intermediate species in the vapor-phase ligand exchange of CoCl2 with SiH2Cl2 producing CoHCl and SiHCl3, quartet, with both the old and the new bonds, off the path
functional: ωB97X-D3(BJ)
Si–Cl separation for the bond created by the reaction: 2.20 angstrom
Si–Cl Mayer BO (bond made in the reaction): 0.81

gas-phase oxidative addition of SiH2Cl2 at the rhodium complex Rh(acac)(cod) to form Rh(SiH2Cl)(acac)(cod)Cl, acac: acetylacetonate, cod: 1,5-cyclooctadiene
functional: ωB97X-D3(BJ)
remark: a species has a lower, rearranged form
silicon–chlorine distance across the broken bond in the product: 2.62 angstrom
Mayer's bond order for the ruptured silicon-chlorine bond in the reaction product: 0.27
length of the new rhodium–silicon bond in the reaction product: 2.35 angstrom
Mayer bond order of the new Rh-Si bond in the product: 0.81
length of the new rhodium–chlorine bond in the reaction product: 2.34 angstrom
Mayer bond order of the new Rh-Cl bond in the product: 0.80

gas-phase ligand-exchange TS for SnCl4 + SiF4 → SnCl3F + SiClF3, on the singlet potential energy surface
functional: ωB97X-D3(BJ)
forming Si–Cl bond length: 2.18 angstrom
MBO of the forming Si–Cl bond: 0.82

SiCl3CH3 + Al(CH3)3 → SiCl2(CH3)2 + Al(CH3)2Cl (gas-phase ligand exchange)
functional: ωB97X-D3(BJ)
R_Si–Cl (reacting bond in reactant 1): 2.04 angstrom
Mayer bond order in reactant 1 of the Si–Cl bond involved in the reaction: 1.21
atomic charge of Si in the first reactant from Hirshfeld population analysis: 0.36 e
bond distance d(Al–C) (reactant 2, reacting bond): 1.96 angstrom
Mayer bond order of the second reactant's reacting aluminum–carbon bond: 1.05
Hirshfeld charge on Al in the second reactant: 0.59 e